Computed values

## wz-AlN with V_N at the 180° DW on (10-10), zigzag IDB*, defect charge +3 e, 1 defect/93 Å² of domain wall
LDA on r²SCAN+rVV10 geometries results
remark: not checked against measurements; uncorrected for its images' field, which can attract the wall
defect binding energy at the domain wall, where positive values favor binding: 0.543 eV
abs(ΔE) between the two domains: 0.000 eV

## Ti on the Zr sublattice at the 180° domain boundary on (010) in polar orthorhombic ZrO2 (Pca2_1, No. 29), defect of charge 0 at (0, 0, 0) in paraelectric parent coordinates, one per 54 Å² of Pbca-like wall, tetragonal pattern inverted, polar layers unshifted
HSE06 on r²SCAN+rVV10 geometries results
remark: not checked against measurements
defect binding energy at the domain wall, where positive values favor binding: -0.005 eV
abs(ΔE) between the two domains: 0.001 eV

## V_O at the 180° (010) DW in polar o-phase HfO2 (Pca2_1), tetragonal mode in phase across the wall, in-register polar layers, +1 charge state, defect position (0.25, 0.75, 0.25) in nonpolar parent cell units, O site of coordination number 3, one defect every 53 Å² of wall
LDA on r²SCAN+rVV10 geometries results
remark: not checked against measurements; a lower form on the path isn't counted; uncorrected for its images' field, which can attract the wall
defect binding energy at the domain wall, where positive values favor binding: 0.067 eV

## wurtzite AlN with Y replacing Al at the 180° domain wall on (10-10), zigzag IDB*, defect charge 0 e, 1 defect/93 Å² of domain wall
LDA on r²SCAN+rVV10 geometries results
remark: not checked against measurements
defect binding energy at the domain wall, where positive values favor binding: 0.081 eV
abs(ΔE) between the two domains: 0.000 eV

## Zr on the Hf sublattice at the 180° domain boundary on (010) in polar orthorhombic Hf0.5Zr0.5O2 (Pca2_1, No. 29), with the tetragonal pattern reversed and the polar layers in register, which is locally Pbca, cations ordered in planes that alternate along c, at +1% biaxial strain across the polar axis, charge 0, defect at (0, 0, 0) of the non-polar parent's cell, one defect per 53 Å² of wall
r²SCAN on r²SCAN+rVV10 geometries results
remark: not checked against measurements
defect binding energy at the domain wall, where positive values favor binding: 0.002 eV
abs(ΔE) between the two domains: 0.000 eV

## Al in place of Hf paired with a vacancy of O at the 180° domain wall on (110) in polar orthorhombic (Pca21) Hf0.5Zr0.5O2, with the tetragonal pattern reversed and the polar layers in register, cations ordered in planes that alternate along c, charge +1, defect at (0, 0, 0) and (0.25, -0.25, 0.25) of the non-polar parent's cell, 3-fold O site, one defect per 74 Å² of wall
HSE06 on r²SCAN+rVV10 geometries results
remark: not checked against measurements; uncorrected for its images' field, which can attract the wall
defect binding energy at the domain wall, where positive values favor binding: 0.736 eV
abs(ΔE) between the two domains: 0.001 eV

## La in place of Hf paired with a vacancy of O at the 180° domain wall on (100) in polar orthorhombic (Pca21) HfO2, with the tetragonal pattern reversed and the polar layers in register, charge +1, defect at (0, 0, 0) and (0.25, -0.25, -0.25) of the non-polar parent's cell, 3-fold O site, one defect per 51 Å² of wall
LDA on r²SCAN+rVV10 geometries results
remark: not checked against measurements; the wall slides freely from some places; the wall is held partway through a step, so it depends on the defects' spacing; uncorrected for its images' field, which can attract the wall
defect binding energy at the domain wall, where positive values favor binding: 0.871 eV

## Y_Hf defect at the head-to-tail 90° (011) domain wall in Pca21 Hf0.5Zr0.5O2, a twin that exchanges b and c, by the operation (a,c,b), cations ordered in planes that alternate along a, charge -1, defect at (0, 0, 0) of the non-polar parent's cell, one defect per 75 Å² of wall
LDA on r²SCAN+rVV10 geometries results
remark: not checked against measurements; the periodic cell distorts the wall's potential step; a deeper place may be missing; uncorrected for its images' field, which can attract the wall
defect binding energy at the domain wall, where positive values favor binding: 0.073 eV

## proton bound to O at the 180° domain wall on (100) in tetragonal BaTiO3, film lattice parameters a and b pinned to SrTiO3, defect charge +1, on site (0.5, 0.5, 0) of the non-polar prototype cell, one defect in every 65 Å² of wall plane
PBEsol on r²SCAN+rVV10 geometries results
remark: not checked against measurements; uncorrected for its images' field, which can attract the wall
defect binding energy at the domain wall, where positive values favor binding: 0.030 eV
abs(ΔE) between the two domains: 0.000 eV

## F on the O sublattice at the 180° domain boundary on (010) in polar orthorhombic Hf0.5Zr0.5O2 (Pca2_1, No. 29), polar layers in register with no change of tetragonal pattern, alternating cation planes normal to c, defect with q = +1 at (0.25, 0.75, 0.25) referred to the non-polar parent cell, O site in 3-fold coordination, domain boundary area of 53 Å² per defect
PBEsol on r²SCAN+rVV10 geometries results
remark: not checked against measurements; uncorrected for its images' field, which can attract the wall
defect binding energy at the domain wall, where positive values favor binding: -0.002 eV
abs(ΔE) between the two domains: 0.012 eV

## W in place of Ti at the 180° domain wall on (100) in tetragonal PbTiO3, with a and b clamped to SrTiO3, charge +2, defect at (0.5, 0.5, 0.5) of the non-polar parent's cell, one defect per 65 Å² of wall
HSE06 on r²SCAN+rVV10 geometries results
remark: not checked against measurements; uncorrected for its images' field, which can attract the wall
defect binding energy at the domain wall, where positive values favor binding: 0.047 eV
abs(ΔE) between the two domains: 0.002 eV

## (Mg_Al, O_N) defect pair at the 180° domain wall parallel to (10-10) in hexagonal wurtzite AlN, zigzag IDB* with a defect of charge 0 per 93 Å² of wall, located at (0.333, 0.667, 0) and (0.333, 0.667, -0.5) in non-polar parent coordinates
HSE06 on r²SCAN+rVV10 geometries results
remark: not checked against measurements
defect binding energy at the domain wall, where positive values favor binding: -0.024 eV
abs(ΔE) between the two domains: 0.512 eV

## N on the O sublattice at the 180° domain boundary on (100) in polar orthorhombic ZrO2 (Pca2_1, No. 29), with the tetragonal pattern reversed and the polar layers in register, charge -1, defect at (0.25, 0.75, 0.25) of the non-polar parent's cell, 3-fold O site, one defect per 51 Å² of wall
LDA on r²SCAN+rVV10 geometries results
remark: not checked against measurements; the wall slides freely from some places; uncorrected for its images' field, which can attract the wall
defect binding energy at the domain wall, where positive values favor binding: 0.061 eV

## a proton bound to N at the 180° domain wall on (10-10) in wurtzite GaN, the zigzag inversion boundary IDB*, charge +1, one defect per 99 Å² of wall
HSE06 on r²SCAN+rVV10 geometries results
remark: not checked against measurements; uncorrected for its images' field, which can attract the wall
defect binding energy at the domain wall, where positive values favor binding: 0.552 eV
abs(ΔE) between the two domains: 0.000 eV

## Y on the Zr sublattice at the 180° domain boundary on (010) in polar orthorhombic ZrO2 (Pca2_1, No. 29), defect of charge -1 at (0, 0, 0) in paraelectric parent coordinates, one per 54 Å² of Pbca-like wall, tetragonal pattern inverted, polar layers unshifted
PBEsol on r²SCAN+rVV10 geometries results
remark: not checked against measurements; uncorrected for its images' field, which can attract the wall
defect binding energy at the domain wall, where positive values favor binding: 0.040 eV
abs(ΔE) between the two domains: 0.000 eV

## wurtzite AlN with Li replacing Al at the 180° domain wall on (11-20), armchair inversion domain boundary, charge state -2, one defect per 107 Å² of wall area
HSE06 on r²SCAN+rVV10 geometries results
remark: not checked against measurements; uncorrected for its images' field, which can attract the wall
defect binding energy at the domain wall, where positive values favor binding: 0.122 eV
abs(ΔE) between the two domains: 0.000 eV

## wurtzite AlN with Zr replacing Al at the 180° domain wall on (11-20), armchair inversion domain boundary, charge state +1, one defect per 107 Å² of wall area
HSE06 on r²SCAN+rVV10 geometries results
remark: not checked against measurements; uncorrected for its images' field, which can attract the wall
defect binding energy at the domain wall, where positive values favor binding: 0.052 eV
abs(ΔE) between the two domains: 0.000 eV

## W on the Hf sublattice at the 180° domain boundary on (010) in polar orthorhombic Hf0.5Zr0.5O2 (Pca2_1, No. 29), tetragonal distortion pattern retained, polar layers in registry, alternating (001) cation planes, q = +2, defect at fractional coordinates (0, 0, 0) of the nonpolar parent, 53 Å² of wall per defect
r²SCAN+rVV10 results
remark: not checked against measurements; the wall slides freely from some places; uncorrected for its images' field, which can attract the wall
defect binding energy at the domain wall, where positive values favor binding: 0.625 eV

## substitutional Ca atom occupying the Li site at the (11-20) wall between 180° domains in R3c LiNbO3, Y wall, defect charge +1 e, site (0.25, 0.25, 0.25) of the paraelectric rhombohedral parent cell, A_wall = 82 Å² per defect
r²SCAN+rVV10 results
remark: not checked against measurements; uncorrected for its images' field, which can attract the wall
defect binding energy at the domain wall, where positive values favor binding: 0.037 eV
abs(ΔE) between the two domains: 0.000 eV

## B in place of Al paired with O in place of N at the 180° domain wall on (10-10) in wurtzite AlN, the zigzag inversion boundary IDB*, charge +1, defect at (0.333, 0.667, 0) and (-0.333, 0.333, 0) of the non-polar parent's cell, one defect per 93 Å² of wall
HSE06 on r²SCAN+rVV10 geometries results
remark: not checked against measurements; uncorrected for its images' field, which can attract the wall
defect binding energy at the domain wall, where positive values favor binding: 0.366 eV
abs(ΔE) between the two domains: 0.000 eV

## S in place of O at the 180° domain wall on (010) in polar orthorhombic (Pca21) Hf0.5Zr0.5O2, with the tetragonal pattern reversed and the polar layers in register, which is locally Pbca, cations ordered in planes that alternate along c, charge 0, defect at (0.25, 0.75, 0.25) of the non-polar parent's cell, 3-fold O site, one defect per 53 Å² of wall
PBEsol on r²SCAN+rVV10 geometries results
remark: not checked against measurements
defect binding energy at the domain wall, where positive values favor binding: 0.061 eV
abs(ΔE) between the two domains: 0.000 eV

## polar orthorhombic Pca2₁ HfO2 with Si on an Hf site paired with a vacant O site at the 180° domain wall on (010), Pbca-like wall with tetragonal mode reversed and polar layers in registry, q = 0, defect pair at (0, 0, 0) and (0.25, -0.25, -0.25) in the nonpolar parent cell, 3-fold coordinated O site, one pair per 53 Å² of wall
LDA on r²SCAN+rVV10 geometries results
remark: not checked against measurements; the defect partly reverses its neighbours
defect binding energy at the domain wall, where positive values favor binding: -0.020 eV
abs(ΔE) between the two domains: 0.111 eV

## B in place of Ga at the 180° domain wall on (10-10) in wurtzite GaN, the zigzag inversion boundary IDB*, charge 0, one defect per 99 Å² of wall
PBEsol on r²SCAN+rVV10 geometries results
remark: not checked against measurements
defect binding energy at the domain wall, where positive values favor binding: 0.171 eV
abs(ΔE) between the two domains: 0.000 eV

## W in place of Nb at the 180° domain wall on (11-20) in R3c LiNbO3, the Y wall, charge +1, defect at (0, 0, 0) of the non-polar parent's rhombohedral cell, one defect per 82 Å² of wall
LDA on r²SCAN+rVV10 geometries results
remark: not checked against measurements; uncorrected for its images' field, which can attract the wall
defect binding energy at the domain wall, where positive values favor binding: -0.004 eV
abs(ΔE) between the two domains: 0.000 eV

## Zr on the Hf sublattice at the 180° domain boundary on (010) in polar orthorhombic HfO2 (Pca2_1, No. 29), defect of charge 0 at (0, 0, 0) in paraelectric parent coordinates, one per 53 Å² of Pbca-like wall, tetragonal pattern inverted, polar layers unshifted
r²SCAN+rVV10 results
remark: not checked against measurements
defect binding energy at the domain wall, where positive values favor binding: 0.001 eV
abs(ΔE) between the two domains: 0.000 eV

## H on the O sublattice at the 180° domain boundary on (010) in polar orthorhombic HfO2 (Pca2_1, No. 29), Pbca-type wall with reversed tetragonal displacements and in-register polar layers, defect of charge +1 at fractional coordinates (0.25, 0.75, 0.25) of the nonpolar parent, 3-fold oxygen site, wall area per defect 53 Å²
r²SCAN+rVV10 results
remark: not checked against measurements; uncorrected for its images' field, which can attract the wall
defect binding energy at the domain wall, where positive values favor binding: 0.001 eV
abs(ΔE) between the two domains: 0.000 eV

## wurtzite AlN with Zn replacing Al at the 180° domain wall on (21-30), IDB* domain wall, kink-to-kink distance 2½ cells, step carried by the kinks already present, charge state q = -1, planar defect density of 1 per 82 Å² of wall
LDA on r²SCAN+rVV10 geometries results
remark: not checked against measurements; uncorrected for its images' field, which can attract the wall
defect binding energy at the domain wall, where positive values favor binding: 0.040 eV
abs(ΔE) between the two domains: 0.000 eV

## Fe_Ti substitutional defect at the 180° DW on (100) in tetragonal BaTiO3, film lattice parameters a and b pinned to SrTiO3, defect charge -1, on site (0.5, 0.5, 0.5) of the non-polar prototype cell, one defect in every 65 Å² of wall plane
PBEsol on r²SCAN+rVV10 geometries results
remark: not checked against measurements; uncorrected for its images' field, which can attract the wall
defect binding energy at the domain wall, where positive values favor binding: 0.007 eV
abs(ΔE) between the two domains: 0.000 eV

## double Sc-for-Al substitution, as a pair, at the (10-10)-plane 180° domain wall in wurtzite AlN, zigzag IDB* with a defect of charge 0 per 185 Å² of wall, located at (0.333, 0.667, 0) and (-0.667, -0.333, 0) in non-polar parent coordinates
LDA on r²SCAN+rVV10 geometries results
remark: not checked against measurements
defect binding energy at the domain wall, where positive values favor binding: 0.089 eV
abs(ΔE) between the two domains: 0.000 eV

## N on the O sublattice at the 180° domain boundary on (100) in polar orthorhombic Hf0.5Zr0.5O2 (Pca2_1, No. 29), polar layers in register with no change of tetragonal pattern, alternating cation planes normal to c, defect with q = -1 at (0.25, 0.25, 0.25) referred to the non-polar parent cell, O site in 4-fold coordination, domain boundary area of 51 Å² per defect
r²SCAN on r²SCAN+rVV10 geometries results
remark: not checked against measurements; the fixed cell favours places midway through a step; uncorrected for its images' field, which can attract the wall
defect binding energy at the domain wall, where positive values favor binding: -0.026 eV

## Ce on the Hf sublattice at the 180° domain boundary on (100) in polar orthorhombic HfO2 (Pca2_1, No. 29), defect of charge 0 at (0, 0, 0) in paraelectric parent coordinates, one per 51 Å² of wall, tetragonal pattern unreversed, polar layers unshifted
r²SCAN+rVV10 results
remark: not checked against measurements; the fixed cell favours places midway through a step
defect binding energy at the domain wall, where positive values favor binding: 0.105 eV

## N in place of O at the 180° domain wall on (010) in polar orthorhombic (Pca21) HfO2, with the tetragonal pattern kept and the polar layers in register, charge -1, defect at (0.25, 0.75, 0.25) of the non-polar parent's cell, 3-fold O site, one defect per 53 Å² of wall
r²SCAN+rVV10 results
remark: not checked against measurements; the wall is held partway through a step, so it depends on the defects' spacing; uncorrected for its images' field, which can attract the wall
defect binding energy at the domain wall, where positive values favor binding: 0.143 eV